Calculated properties

LDA gives Al2CS(11-20) (R3m) (3.4 Å film) a computed lowest direct band-gap energy E_dir of 1.738 eV.
HSE06@PBE gives a sheet of WSeTe (under +1.2% of biaxial strain in its plane) a computed maximum bandgap in the neighbourhood of the Fermi energy of 1.884 eV and a computed ε(lowest unoccupied) − ε(highest occupied) of 1.884 eV.
PBEsol gives MgZnSe2(10-10) (P6_3mc) (7.1 Å film) an EA of 4.33 eV.
LDA predicts that Pb2ZrTiO6(010) (Amm2) (12.0 Å film) (remark: doubtful: it includes the strain energy of another functional's geometry) has a surface energy per unit area of 1.05 J/m2.
PBEsol gives a neutral In monovacancy (V_In) (site 2 of 2) in In2Ga3AlSb6 (P3m1) (36-atom cell, from the pure elements) (remark: doubtful: it includes the strain energy of another functional's geometry) a defect formation enthalpy ΔHf of 1.04 eV.
r²SCAN+rVV10 predicts that the (001) surface of Pt2GeSi (P21/c) (3.7 Å film) (remark: doubtful: it includes the strain energy of another functional's geometry) has a surface energy per unit area of 1.20 J/m2.
r²SCAN+D3(BJ) predicts that a freestanding sheet of BiSbS3 (C2/m) (2 layers) (remark: doubtful: it includes the strain energy of another functional's geometry) has a cleaving energy of 0.29 J/m2.
PBEsol gives MgCdSe2(110) (I-42d) (8.5 Å film) an ionization energy of 6.06 eV.
RPBE gives Sc3AlGa2N6 (C2/m) (remark: doubtful: it includes the strain energy of another functional's geometry) a ΔEf of -1.10 eV per atom.
HSE06@PBE predicts that the (100) surface of theta-Al2O3 (C2/m) (5.8 Å film) has an ionization energy of 8.37 eV.
TPSS predicts that ScAlN2(11-20) (P3m1) (10.0 Å film) has an ionization energy of 4.15 eV.
PBEsol gives the (11-20) surface of Ga2NP (R3m) (5.3 Å film) an EA of 4.53 eV.
GFN1-xTB (tight binding) gives SiC3 (P-4m2) (remark: doubtful: the cell and its end members may not have kept one structure) an enthalpy of mixing ΔH_mix with respect to pure Fd-3m carbon and Fd-3m silicon of 585.3 meV per atom.
PBE gives SnGeO4(010) (P2_1/c) (7.4 Å film) an ionization energy of 7.30 eV.
PBEsol gives TiNb2CN2(010) (Imm2) (6.5 Å film) an electronic DOS in a window of about ±0.2 eV centered on the Fermi energy of 0.387 states/eV per atom.
r2SCAN gives Ti4CN3(110) (P4/mmm) (8.5 Å film) an electronic DOS in a window of about ±0.2 eV centered on the Fermi energy of 0.360 states/eV per atom.